CCSD(T)//ωB97X-D3(BJ) predicts that the gas-phase ligand exchange SiF2(CH2CH3)2 + Zn(C2H5)2 → SiF(CH2CH3)3 + Zn(C2H5)F (remark: not checked against measurements) has a reaction enthalpy at 298 K of 48.8 kJ/mol.

r²SCAN gives CdS (F-43m) (in shear on (111) along [11-2], other stresses relaxed) a strain normal to the plane (at 42% shear strain) of -4.1 %, a strain normal to the plane (at 43.5% shear strain) of -4.2 %, a strain normal to the plane (at 45.5% shear strain) of -4.4 % and a strain normal to the plane (at 49% shear strain) of -4.7 %.

HISS gives Pb at the Zr position in monoclinic ZrO2 (overall spin moment 1 μB when the defect charge is -1, 0 μB when it is -2) (remark: one charge is never the lowest (negative U); the host also self-traps holes; such values missed their lab check) a vertical emission energy if radiative (hole capture at charge -2) of 2.35 eV and a vertical photoionization energy (hole release from charge -1) of 4.61 eV.

one-shot HSE06 on r2SCAN+rVV10 orbitals and geometries predicts that an m-Hf0.5Zr0.5O2 (111) slab in vacuum (P21/c, 5 cation layers) (Hf planes alternating with Zr planes, HF coverage: 4 per 49 Å² cell on each face) (remark: not checked against measurements; sensitive to the arrangement of H) has a change in ionisation energy from the bare film (from the bulk band edge, mean of both faces) of 0.58 eV.

r2SCAN on HSE06 geometries predicts that Rh on Zn's site in wurtzite ZnO (P63mc) (charge +1, spin 1, about C3v symmetry, nucleus: Rh with 5 O at 2.04 to 2.08 Å, part of the defect and with the most spin) has a net spin on the atom (in its Voronoi cell) of 1.400 electrons.

PBEsol ΔSCF on r2SCAN+rVV10 geometries predicts that a Cl atom (in Cl4Ta; bonded to Ta, and to Hf of the surface) of the adsorbed product of the step O-H* + TaCl5 → O-TaCl4* + HCl on hydroxylated monoclinic HfO2(001), with 7.6 bridging OH per nm² (coverage 0.95 per nm²) (remark: not checked against measurements; the product may have lower forms) has a core-level Cl 2p3/2 binding-energy shift (relative to Cl bonded to Ta in gaseous TaCl5, a mean over 5 such atoms) of -2.08 eV.

r²SCAN gives the V_Ta–O complex in TaSi2 (P6222) (O coordinated by 3 Si, vacancy formation energy included, O referenced to O2 gas and removed Ta to elemental Ta) (remark: not checked against measurements) a solution energy (without zero-point energy) of 1.51 eV and a solution energy (with zero-point energy) of 1.54 eV.

RPBE on rescaled r2SCAN geometries predicts that the V_N–C complex in Ti2AlN (P63/mmc) (C coordinated by 6 Ti, vacancy formation energy included, referenced to diamond and elemental N) (remark: not checked against measurements) has a solution energy (without zero-point energy) of 1.18 eV.